## SrSnS3 [Pnma], H interstitial defect (H_i)
the study of a defect (r2SCAN, against HSE06's band edges, with one trapped carrier's self-interaction removed) results
E_form (mid-gap Fermi level, growth conditions favoring the defect): 0.76 eV

## K4UO5 [P-1], N on O's site
the study of a defect (r2SCAN, against HSE06's band edges) results
E_form (mid-gap Fermi level, growth conditions favoring the defect): 2.03 eV

## CsCl-type TlI [Pm-3m], Te on I's site
the study of a defect (r2SCAN+rVV10, against HSE06's band edges) results
E_form (mid-gap Fermi level, growth conditions favoring the defect): 0.73 eV

## RbGeBr3 (rubidium germanium bromide) [Pna2_1], H interstitial defect (H_i)
the study of a defect (r2SCAN+rVV10, against HSE06's band edges, with one trapped carrier's self-interaction removed) results
E_form (mid-gap Fermi level, growth conditions favoring the defect): 1.26 eV